DFT results

r²SCAN predicts that Tc2Cr3C4 in R3m has a computed band gap of 0.0 eV.

r²SCAN gives Ni2CoHf2MgSb2As in P3m1 an energy of formation of -0.7 eV per atom.

r²SCAN predicts that LiC6 in P63/mmc has an energy of formation of 0.0 eV per atom.

the Boltzmann equation for a metal (r2SCAN, scaled by Ziman's formula, with PBEsol's spin-orbit correction) predicts that MoTaCN in P3m1 (spin-orbit: if heavy) has a phonon-limited resistivity at 77 K by Ziman's formula of 2.41 μΩ cm.